Simulation summary

[r2SCANh] trigonal ordered HgS₀.₅Te₀.₅ (P3m1), biaxially strained by +1% in the (0001) plane (remark: doubtful: the k-mesh, or the interpolation on it, may be too coarse): calculated smallest direct gap = 0.253 eV
[LDA (VWN)] rammelsbergite (NiAs₂): density of states within about 0.2 eV of the Fermi level = 0.410 states/eV per atom
[PBEsol] hcp Mg (P63/mmc), +2.25% uniaxial strain along [11-20], other dimensions held: density of states within about 0.2 eV of the Fermi level = 0.433 states/eV per atom, uniaxial stress, positive in tension = 0.820 GPa
[PBEsol] rhombohedral Ga1 In1 P1 Sb1 (R3m), biaxially strained by -1% in the (0001) plane: lowest optical phonon at the zone centre (negative if imaginary) = 28.56 cm⁻¹